Computed values

Ga8P3NAs4 in R3m, +0.75% biaxial strain in the (0001) plane; DFT (PBEsol); lattice constant a: 7.739 Å; lattice constant c: 18.81 Å; density: 4.925 g/cm³; mean distance to the nearest neighbour: 2.269 Å; shortest distance from As to its first shell of neighbours: 2.387 Å; longest distance from As to its first shell of neighbours: 2.475 Å
zinc-blende CdS, at 4 GPa; DFT (PBEsol); lattice constant a: 5.724 Å; density: 5.117 g/cm³; mean distance to the nearest neighbour: 2.478 Å; shortest distance from S to its first shell of neighbours: 2.478 Å; longest distance from S to its first shell of neighbours: 2.478 Å; change in volume: -5.585 % [experiment: CdS (cubic, F-43m) at ambient pressure: density 4.82 g/cm³; CdS (zincblende, F-43m) at ambient pressure: a = 5.82 Å (synthetic)]
LaBiGa2O6 in P4/mmm, at 10 GPa; DFT (PBE); lattice constant a: 3.845 Å; lattice constant c: 7.679 Å; density: 8.534 g/cm³; mean distance to the nearest neighbour: 2.078 Å; shortest distance from Bi to its first shell of neighbours: 2.719 Å; longest distance from Bi to its first shell of neighbours: 2.720 Å
ordered La2Hf0.5Ti1.5O7 in R-3m, -3.6% biaxial strain in the (0001) plane; DFT (PBE); lattice constant a: 7.201 Å; lattice constant c: 18.91 Å; density: 6.464 g/cm³; mean distance to the nearest neighbour: 2.064 Å; shortest distance from O to its first shell of neighbours: 1.942 Å; longest distance from O to its first shell of neighbours: 2.280 Å
CrVS4 in P2/m, +2% biaxial strain in the (001) plane; PBE+D3(BJ); lattice constant a: 5.527 Å; lattice constant b: 3.262 Å; lattice constant c: 5.451 Å; density: 3.906 g/cm³; mean distance to the nearest neighbour: 2.332 Å; shortest distance from V to its first shell of neighbours: 2.331 Å
CsAuAgCl3 in Ama2, +3.6% biaxial strain in the (001) plane; DFT (PBE); lattice constant a: 6.448 Å; lattice constant b: 14.87 Å; lattice constant c: 9.326 Å; density: 4.041 g/cm³; mean distance to the nearest neighbour: 2.676 Å; shortest distance from Au to its first shell of neighbours: 2.328 Å
Pt3Ge2 in Cmcm, +1.2% uniaxial strain along [010]; DFT (PBEsol); lattice constant a: 3.438 Å; lattice constant b: 12.32 Å; lattice constant c: 7.567 Å; density: 15.14 g/cm³; mean distance to the nearest neighbour: 2.558 Å; shortest distance from Pt to its first shell of neighbours: 2.544 Å
HgSiBi2 in P3m1, at 4.5 GPa; DFT (PBEsol); lattice constant a: 4.379 Å; lattice constant c: 7.440 Å; density: 8.691 g/cm³; mean distance to the nearest neighbour: 2.660 Å; shortest distance from Hg to its first shell of neighbours: 2.754 Å; longest distance from Hg to its first shell of neighbours: 2.793 Å
LaLuAl2O6 in R32, +2.4% biaxial strain in the (0001) plane; DFT (PBEsol); lattice constant a: 5.412 Å; lattice constant c: 12.65 Å; density: 7.200 g/cm³; mean distance to the nearest neighbour: 2.000 Å; shortest distance from La to its first shell of neighbours: 2.390 Å; longest distance from La to its first shell of neighbours: 2.390 Å
La4TeS3O4 in Cm, +1% biaxial strain in the (100) plane; DFT (PBE); lattice constant a: 5.994 Å; lattice constant b: 13.72 Å; lattice constant c: 6.122 Å; density: 5.562 g/cm³; mean distance to the nearest neighbour: 2.361 Å; shortest distance from S to its first shell of neighbours: 2.146 Å
PbSnSTe in R3m, +2.4% biaxial strain in the (0001) plane; DFT (PBEsol); lattice constant a: 4.414 Å; lattice constant c: 20.47 Å; density: 7.005 g/cm³; mean distance to the nearest neighbour: 3.000 Å; shortest distance from Pb to its first shell of neighbours: 2.988 Å; longest distance from Pb to its first shell of neighbours: 3.220 Å
ordered Ba0.5Sr0.5ZrO3 in P4/mmm; DFT-LDA; lattice constant a: 4.132 Å; lattice constant c: 8.262 Å; density: 5.927 g/cm³; mean distance to the nearest neighbour: 2.227 Å; shortest distance from Zr to its first shell of neighbours: 2.038 Å; longest distance from Zr to its first shell of neighbours: 2.093 Å